Relaxed structures from a DFT study of Fe on Ga's site in GaAlSb2 (P-4m2)

They can include metastable forms and reference structures, such as a clean host or a free molecule. Learned potentials proposed many of the starting structures, and made any amorphous part.

A periodic cell (Al12FeGa11Sb24, charge +1, net moment 2 μB), relaxed in HSE06 with forces of up to 0.16 eV/Å left:
48
Lattice="-4.3383 -8.6766 -6.1288 4.3383 -8.6766 6.1288 -8.6766 4.3383 6.1288" pbc="T T T"
Al -6.512 -6.525 -3.098
Sb -6.467 -4.348 -1.554
Sb -2.157 -4.345 -1.561
Sb -2.181 -13.01 -1.523
Sb -6.503 -8.688 -1.544
Sb -2.181 -8.691 -1.541
Ga -0.011 -12.974 -0.012
Ga -4.345 -8.68 -0.007
Ga -8.618 -4.358 -0.023
Ga -4.313 -4.347 -0.024
Sb -0.005 -15.18 1.48
Sb -4.347 -10.846 1.545
Sb -8.654 -6.52 1.529
Sb -4.333 -6.509 1.512
Sb 0.005 -6.528 1.535
Sb -8.66 -2.179 1.518
Sb -4.339 -2.175 1.502
Sb 0.012 -2.196 1.473
Sb -0.003 -10.816 1.55
Al -10.852 -6.51 3.027
Al -10.847 -2.193 3.021
Al -6.495 -2.186 3.05
Al -2.161 -2.165 3.023
Al -6.512 -10.85 3.099
Al -2.177 -10.836 3.07
Al 2.169 -10.815 3.084
Al -6.49 -6.505 3.06
Al -2.173 -6.501 3.051
Al 2.165 -6.51 3.077
Sb -6.512 -8.666 4.615
Sb -2.214 -8.662 4.604
Sb -6.497 -4.342 4.601
Sb -2.169 -4.331 4.582
Sb -6.488 -0.019 4.592
Sb -6.49 -13.012 4.684
Sb 2.148 -8.654 4.682
Ga -0.061 -8.671 6.116
Ga -8.679 -4.336 6.098
Ga -4.33 -4.327 6.127
Ga -0.016 -4.318 6.126
Ga -8.668 -0.042 6.091
Ga -4.329 -0.009 6.13
Fe -8.68 4.327 6.122
Ga -4.359 -8.666 6.153
Sb -4.337 -6.486 7.68
Sb -0.025 -6.491 7.658
Sb -4.333 -2.178 7.679
Al -2.178 -6.495 9.225

A periodic cell (Al12FeGa11Sb24, charge -1, net moment 4 μB), relaxed in DD-RSH-CAM:
48
Lattice="-4.3383 -8.6766 -6.1288 4.3383 -8.6766 6.1288 -8.6766 4.3383 6.1288" pbc="T T T"
Fe -4.333 -8.677 -6.116
Al -2.182 -10.875 -3.06
Al -6.49 -6.481 -3.064
Al -2.182 -6.476 -3.059
Sb -6.507 -8.674 -1.553
Sb -2.169 -8.675 -1.563
Sb -2.156 -13.033 -1.533
Sb -6.497 -4.325 -1.529
Sb -2.145 -4.32 -1.531
Ga -0.005 -13.017 0.028
Ga -4.333 -8.673 -0.019
Ga -0.01 -8.676 -0.015
Ga -8.676 -4.334 -0.026
Ga -4.321 -4.325 -0.004
Ga 0.007 -4.341 0.028
Sb -4.329 -10.841 1.512
Sb -0.003 -10.833 1.517
Sb -8.681 -6.505 1.527
Sb -4.339 -6.504 1.52
Sb -0.007 -6.523 1.521
Sb -8.684 -2.172 1.533
Sb -4.332 -2.162 1.532
Sb 0.004 -15.154 1.555
Sb 0.006 -2.203 1.554
Al -6.488 -10.86 3.057
Al -2.166 -10.843 3.058
Al 2.151 -10.828 3.064
Al -6.51 -6.509 3.059
Al -2.173 -6.514 3.061
Al 2.15 -6.527 3.063
Al -6.507 -2.163 3.057
Al -2.153 -2.192 3.069
Sb -6.485 -13.018 4.569
Sb -6.525 -8.68 4.583
Sb -2.195 -8.68 4.59
Sb 2.153 -8.677 4.576
Sb -2.183 -4.354 4.602
Sb -6.505 -4.336 4.585
Sb -6.512 0.002 4.587
Ga -4.36 -8.678 6.131
Ga -0.003 -8.681 6.09
Ga -4.346 -4.346 6.146
Ga 0.005 -4.348 6.123
Ga -4.337 0 6.123
Sb 0.015 -6.522 7.645
Sb -4.339 -6.518 7.673
Sb -4.34 -2.166 7.664
Al -2.141 -6.495 9.185

A periodic cell (Al12FeGa11Sb24, charge -2, net moment 3 μB), relaxed in DD-RSH-CAM:
48
Lattice="-4.3383 -8.6766 -6.1288 4.3383 -8.6766 6.1288 -8.6766 4.3383 6.1288" pbc="T T T"
Al -6.488 -6.484 -3.058
Al -2.189 -10.879 -3.047
Al -2.187 -6.461 -3.046
Sb -6.503 -8.671 -1.554
Sb -2.168 -8.668 -1.572
Sb -2.139 -13.048 -1.54
Sb -6.495 -4.32 -1.526
Sb -2.125 -4.304 -1.531
Ga 0.02 -13.052 0.047
Ga -8.653 -8.678 0.017
Ga -4.329 -8.664 -0.018
Ga -0.028 -8.677 -0.008
Ga -8.695 -4.325 -0.032
Ga -4.304 -4.326 0.006
Ga 0.034 -4.304 0.048
Sb -4.332 -10.824 1.499
Sb -0.015 -10.842 1.5
Sb -8.7 -6.491 1.526
Sb -4.35 -6.514 1.529
Sb -0.02 -6.516 1.503
Sb -8.699 -2.177 1.539
Sb -4.336 -2.154 1.536
Sb 0.003 -15.199 1.572
Sb 0.001 -2.155 1.569
Al -6.482 -10.851 3.045
Al -2.169 -10.836 3.056
Al 2.135 -10.831 3.052
Al -6.525 -6.526 3.06
Al -2.173 -6.526 3.063
Al 2.132 -6.535 3.055
Al -2.152 -2.184 3.072
Al -6.514 -2.148 3.061
Sb -6.497 -13.015 4.538
Sb -6.506 -8.692 4.582
Sb -2.18 -8.685 4.597
Sb 2.155 -8.687 4.554
Sb -2.187 -4.355 4.593
Sb -6.529 -4.338 4.575
Sb -6.488 0.015 4.589
Ga -4.341 -8.679 6.145
Ga 0.019 -8.689 6.098
Ga -4.357 -4.352 6.139
Ga 0.016 -4.352 6.125
Sb 0.019 -6.54 7.641
Sb -4.349 -6.512 7.676
Sb -4.35 -2.18 7.668
Al -2.138 -6.502 9.175
Fe -4.334 -4.337 12.251

A periodic cell (Al12FeGa11Sb24, charge +1, net moment 2 μB), relaxed in DD-RSH-CAM:
48
Lattice="-4.3383 -8.6766 -6.1288 4.3383 -8.6766 6.1288 -8.6766 4.3383 6.1288" pbc="T T T"
Al -6.513 -6.517 -3.085
Sb -6.502 -8.691 -1.552
Sb -2.17 -8.684 -1.558
Sb -2.147 -4.333 -1.554
Sb -2.178 -13.026 -1.523
Sb -6.462 -4.339 -1.548
Ga -0.015 -12.985 -0.003
Ga -8.665 -8.687 0.001
Ga -4.335 -8.671 -0.021
Ga -8.626 -4.351 -0.023
Ga -4.304 -4.349 -0.02
Sb 0.002 -15.134 1.541
Sb -4.346 -10.832 1.535
Sb -0.007 -10.822 1.546
Sb -8.664 -6.516 1.53
Sb -4.334 -6.512 1.524
Sb -0.003 -6.521 1.529
Sb -8.662 -2.18 1.531
Sb -4.332 -2.171 1.506
Sb 0.012 -2.236 1.534
Al -10.85 -6.525 3.046
Al -10.843 -2.173 3.039
Al -6.489 -2.18 3.047
Al -2.163 -2.179 3.036
Al -6.502 -10.844 3.087
Al -2.182 -10.836 3.065
Al 2.156 -10.821 3.073
Al -6.498 -6.506 3.058
Al -2.174 -6.501 3.055
Al 2.153 -6.512 3.063
Sb -6.448 -13.012 4.616
Sb -6.518 -8.666 4.609
Sb -2.227 -8.666 4.602
Sb 2.12 -8.659 4.619
Sb -6.502 -4.34 4.59
Sb -2.181 -4.338 4.594
Sb -6.484 -0.014 4.585
Ga -0.053 -8.679 6.096
Ga -8.68 -4.336 6.101
Ga -4.342 -4.331 6.137
Ga -0.017 -4.322 6.128
Ga -8.662 -0.027 6.099
Fe -8.677 4.326 6.123
Ga -4.37 -8.668 6.156
Sb -4.343 -6.491 7.69
Sb -0.013 -6.507 7.655
Sb -4.332 -2.177 7.687
Al -2.169 -6.499 9.207

A periodic cell (Al12FeGa11Sb24, net moment 5 μB), relaxed in DD-RSH-CAM:
48
Lattice="-4.3383 -8.6766 -6.1288 4.3383 -8.6766 6.1288 -8.6766 4.3383 6.1288" pbc="T T T"
Fe -4.339 -8.672 -6.101
Al -2.166 -10.862 -3.059
Al -6.512 -6.492 -3.055
Sb -2.176 -13.038 -1.542
Sb -6.511 -8.679 -1.543
Sb -2.166 -8.674 -1.549
Sb -6.494 -4.323 -1.527
Sb -2.164 -4.313 -1.536
Ga -4.335 -8.67 -0.016
Ga -8.672 -4.338 -0.022
Ga -4.327 -4.333 0.001
Sb -4.333 -10.839 1.511
Sb -0.006 -10.848 1.523
Sb -8.678 -6.503 1.529
Sb -4.338 -6.509 1.526
Sb -0.008 -6.511 1.523
Sb -8.674 -2.173 1.532
Sb -4.336 -2.16 1.529
Sb 0.001 -15.131 1.58
Sb 0.001 -2.213 1.573
Al 2.159 -10.828 3.05
Al -6.486 -10.864 3.053
Al -2.174 -10.847 3.053
Al -6.508 -6.51 3.056
Al -2.173 -6.509 3.06
Al 2.157 -6.527 3.05
Al -6.504 -2.168 3.058
Al -2.171 -2.187 3.073
Al -10.837 -2.149 3.07
Sb -6.498 -13.014 4.592
Sb -6.507 -8.685 4.579
Sb -2.19 -8.681 4.585
Sb 2.155 -8.677 4.589
Sb -2.178 -4.353 4.603
Sb -6.504 -4.341 4.587
Sb -6.497 0.008 4.581
Ga -8.68 -8.675 6.101
Ga -4.348 -8.68 6.128
Ga -0.011 -8.682 6.095
Ga -8.678 -4.339 6.11
Ga -4.342 -4.343 6.138
Ga 0 -4.345 6.128
Ga -8.668 -0.001 6.107
Ga -4.336 -0.003 6.132
Sb 0.008 -6.523 7.648
Sb -4.336 -6.514 7.669
Sb -4.334 -2.174 7.668
Al -2.149 -6.49 9.182
